At the r2SCAN+rVV10 on rescaled rev-vdW-DF2 geometries level, atomic S on the Pd(100) surface (1.6 S atoms/nm², most stable site) (remark: the same calculation in rev-vdW-DF2 missed its lab check on pure metals) shows an adsorption energy of S relative to H2S(g) − H2(g) (negative = exothermic) of -2.66 eV. At the DFT (PBEsol) level, an ordered alloy with V on 1 of 8 Ti sites in TiN in Fm-3m (neutral Ti7VN8 cell of symmetry Fm-3m) (remark: may be of another magnetic state) shows an average lattice constant a (per host unit cell) of 4.187 Å.